compound & experimental value & theory & gap slope with pressure [meV/GPa] & computed gap slope with log volume [eV] & computed least direct gap slope with log volume [eV] & hydrostatic bulk modulus [GPa] \\
\hline
β-ThCl$_4$ & - & r2SCAN+rVV10 & 5.0 & -0.19 & -0.33 & 37.1 \\
fcc Kr & bulk modulus = 3.5 GPa (fcc, 0 K, adiabatic) & r2SCAN+rVV10 & 111 & -0.49 & -0.49 & 4.4 \\